* amorphous Ga-Zn mixed oxide with a molar Ga-to-Zn ratio of 5:1, Ga atom (bonded to 4 O at 1.85 to 1.97 Å) (the higher in coupling of 2 such), no defects, quench #2: LAK on r2SCAN geometries (remark: such values missed their lab check; a learned potential made the glass) nuclear quadrupole coupling constant C_Q of ⁷¹Ga 22.6 MHz
* reaction W(CO)3(PH3)(g) + e⁻ → W(CO)2(PH3)⁺(g) + CO(g) + 2e⁻: PBE0-D3(BJ)//ωB97X-D3(BJ) (remark: not checked against measurements; a ground state's spin is unsure) thermochemical threshold at 0 K 9.66 eV
* layered hexagonal AlN alloyed with Sc (27.1% of the cation sublattice), flat layers imposed, lattice-matched in plane to wurtzite (0001), biaxially strained by 0%, one SQS supercell (Al35Sc13N48): HSE06 on r2SCAN+rVV10 geometries (remark: not checked against measurements) ΔE vs. wurtzite film 271.6 meV per formula unit
* LuPtSi (Pnma, No. 62), geometry optimized at the r²SCAN level, axis convention b < a < c: HSE06 + Boltzmann transport with a constant relaxation time (remark: the same calculation in r2SCAN missed its lab check on Hall coefficients for a constant mean free path; so anisotropic that a polycrystal's value can lie far from the mean) ordinary Hall effect (OHE) coefficient in a weak a-axis magnetic field at 295 K (negative for electrons) 5.98 ×10⁻¹⁰ m³/C, ordinary low-field Hall coefficient RH for B ∥ b at 295 K (negative for electrons) 1.01 ×10⁻¹⁰ m³/C, initial slope dρ_H/dB of the ordinary Hall resistivity at 295 K for B ∥ c (negative if electron-like) 2.93 ×10⁻¹⁰ m³/C, directionally averaged low-field Hall coefficient R0 at T = 295 K 3.31 ×10⁻¹⁰ m³/C